{"compound": "Ge1 O4 Pb1", "space_group": "#88", "method": "r2SCAN meta-GGA", "ΔHf [eV/atom]": -1.33}
{"compound": "Ba2 Bi1 Lu1 O6", "space_group": "#12", "method": "r2SCAN meta-GGA", "ΔHf [eV/atom]": -2.68}
{"compound": "Ir3Ge7", "space_group": "Im-3m", "method": "DFT (PBE)", "ΔHf [eV/atom]": -0.26}
{"compound": "As1 Pd5 Sm1", "space_group": "#123", "method": "DFT (PBE)", "ΔHf [eV/atom]": -0.66}
{"compound": "O6 Te1 W1 Zn1", "space_group": "#23", "method": "r2SCAN meta-GGA", "ΔHf [eV/atom]": -1.71}
{"compound": "K3 N1", "space_group": "#123", "method": "r2SCAN meta-GGA", "ΔHf [eV/atom]": 0.41}
{"compound": "C2 Pd1 Ru5 U2", "space_group": "#123", "method": "r2SCAN+rVV10", "ΔHf [eV/atom]": -0.13}
{"compound": "Ce1 Ge1 Rh1", "space_group": "#62", "method": "r2SCAN meta-GGA", "ΔHf [eV/atom]": -0.95}
{"compound": "In1 Li4", "space_group": "#166", "method": "r2SCAN meta-GGA", "ΔHf [eV/atom]": -0.25}
{"compound": "S2 Sn1 Tl1", "space_group": "#148", "method": "r2SCAN meta-GGA", "ΔHf [eV/atom]": -0.44}
{"compound": "Ca3 O5 Si1", "space_group": "#148", "measured": "Ca3 O5 Si1 (phase not stated): formation enthalpy = -2881 kJ/mol (298 K)", "method": "r2SCAN meta-GGA", "ΔHf [eV/atom]": -3.08}
{"compound": "Zr2FeP2", "space_group": "P21/m", "method": "r2SCAN+rVV10", "ΔHf [eV/atom]": -1.12}
{"compound": "CrRuAs", "space_group": "Pnma", "method": "r2SCAN meta-GGA", "ΔHf [eV/atom]": -0.30}
{"compound": "F3 Li1 Pd1", "space_group": "#161", "method": "HSE06 hybrid DFT", "ΔHf [eV/atom]": -2.04}
{"compound": "C3 Li5 Na1 O9", "space_group": "#1", "method": "HSE06 hybrid DFT", "ΔHf [eV/atom]": -1.92}
{"compound": "Fe1 O3 Ti1", "space_group": "#1", "measured": "Fe1 O3 Ti1 (R-3): formation enthalpy = -1246.4 kJ/mol, or -2.5836 eV/atom (298 K)", "method": "r2SCAN+U", "ΔHf [eV/atom]": -2.55}
{"compound": "LiAlH2", "space_group": "C2/c", "method": "r2SCAN meta-GGA", "ΔHf [eV/atom]": -0.14}
{"compound": "Mn1 O7 Pt3", "space_group": "#148", "method": "r2SCAN+U+rVV10", "ΔHf [eV/atom]": -0.89}
{"compound": "Cl1 F1 Mn1", "space_group": "#31", "method": "r2SCAN meta-GGA", "ΔHf [eV/atom]": -2.20}
{"compound": "Be2 Os3 Si4", "space_group": "#70", "method": "r2SCAN meta-GGA", "ΔHf [eV/atom]": -0.28}
{"compound": "Co1 Fe1 P1", "space_group": "#216", "method": "DFT (PBE)", "ΔHf [eV/atom]": -0.26}
{"compound": "Cl7 Co2 Ti1", "space_group": "#13", "method": "r2SCAN+U+rVV10", "ΔHf [eV/atom]": -1.36}
{"compound": "Ba2 La1 Ni1 O5", "space_group": "#46", "method": "r2SCAN+U", "ΔHf [eV/atom]": -2.64}
{"compound": "TlAuS", "space_group": "Cmcm", "method": "vdW-DF3-opt2", "ΔHf [eV/atom]": -0.23}